Simulation summary

Sn<sub>4</sub>GeS<sub>5</sub> in I4
functional: HSE06 hybrid DFT
calculated band gap E<sub>g</sub>: 0.70 eV

cubic BaFeO<sub>3</sub> in Pm-3m
functional: HSE06 hybrid DFT
calculated band gap E<sub>g</sub>: 0.00 eV

FeNi<sub>5</sub>Zn<sub>4</sub> intermetallic in P4/mmm
functional: r2SCAN meta-GGA
calculated band gap E<sub>g</sub>: 0.00 eV

LiSr2MnH6 in #225
functional: HSE06 hybrid DFT
calculated band gap E<sub>g</sub>: 3.33 eV

lithium yttrium magnesium sulfide LiYMg<sub>2</sub>S<sub>4</sub> in P2/m
functional: HSE06 hybrid DFT
calculated band gap E<sub>g</sub>: 2.72 eV

silver osmium chloride Ag<sub>3</sub>OsCl<sub>8</sub> in C222
functional: HSE06 hybrid DFT
calculated band gap E<sub>g</sub>: 0.30 eV

C7H7ClN2 in Cc
functional: HSE06 hybrid DFT
calculated band gap E<sub>g</sub>: 4.36 eV

KGaP2S7 in C2
functional: HSE06 hybrid DFT
calculated band gap E<sub>g</sub>: 3.11 eV